Computed values

| formula | case | functional | remark | electron-impact ionization rate coefficient (Maxwellian electrons, kT = 2 eV) [m³/s] | electron-impact ionization rate coefficient (Maxwellian electrons, kT = 3 eV) [m³/s] | electron-impact ionization rate coefficient (Maxwellian electrons, kT = 5 eV) [m³/s] | electron-impact ionization rate coefficient (Maxwellian electrons, kT = 10 eV) [m³/s] |
|---|---|---|---|---|---|---|---|
| gaseous AsCl2 | name: arsenic dichloride | binary-encounter-Bethe (BEB) theory on Hartree-Fock orbitals with an ωB97M-V threshold | not checked against measurements | 2.9e-16 | 2.2e-15 | 1.4e-14 | 7.3e-14 |
| gaseous Si(allyl)Me3 | name: (allyl)trimethylsilane | binary-encounter-Bethe (BEB) theory on Hartree-Fock orbitals with an ωB97M-V threshold | not checked against measurements | 4.4e-16 | 3.5e-15 | 2.4e-14 | 1.3e-13 |
| gaseous La(OMe)2 | name: dimethoxolanthanum | binary-encounter-Bethe (BEB) theory on Hartree-Fock orbitals with an ωB97M-V threshold | not checked against measurements; Hartree-Fock's electronic state may differ from DFT's | 5.2e-15 | 1.6e-14 | 4.7e-14 | 1.4e-13 |
| gaseous MgCl(SMe) | name: chloro(methanethiolato)magnesium | binary-encounter-Bethe (BEB) theory on Hartree-Fock orbitals with an ωB97M-V threshold | not checked against measurements | 5.1e-16 | 3.7e-15 | 2.2e-14 | 1e-13 |
| gaseous BCl2(OiPr) | name: dichloro(isopropoxy)borane | binary-encounter-Bethe (BEB) theory on Hartree-Fock orbitals with an ωB97M-V threshold | not checked against measurements | 1.7e-16 | 1.9e-15 | 1.6e-14 | 9.7e-14 |
| gaseous Ni(CO)3(NMe3) | name: tricarbonyl(trimethylamine)nickel | binary-encounter-Bethe (BEB) theory on Hartree-Fock orbitals with an ωB97M-V threshold | not checked against measurements; its ionization threshold is unsure; Hartree-Fock's electronic state may differ from DFT's | 4.2e-16 | 2.8e-15 | 1.8e-14 | 1.1e-13 |
| gaseous ReMe | name: methylrhenium | binary-encounter-Bethe (BEB) theory on Hartree-Fock orbitals with an ωB97M-V threshold | not checked against measurements; Hartree-Fock's electronic state may differ from DFT's | 8.2e-16 | 4.3e-15 | 2e-14 | 8e-14 |
| gaseous WCl4 | name: tungsten tetrachloride | binary-encounter-Bethe (BEB) theory on Hartree-Fock orbitals with an ωB97M-V threshold | not checked against measurements; Hartree-Fock's electronic state may differ from DFT's | 3.7e-16 | 2.9e-15 | 2e-14 | 1.1e-13 |